Calculated properties

According to DD-PBE0 + transition-state theory with r2SCAN prefactors, an O vacancy in amorphous In-Ga-Zn oxide (In:Ga:Zn = 3:1:1) (168-atom sample no. 5) (remark: a learned potential made the glass; not checked against measurements; corrected for the glass's own relaxation) has an activation energy of the defect's diffusivity (charge +2, 100 to 400 °C) of 0.85 eV and a log10 of the diffusivity's Arrhenius prefactor in cm²/s (charge +2, 100 to 400 °C) of -2.5.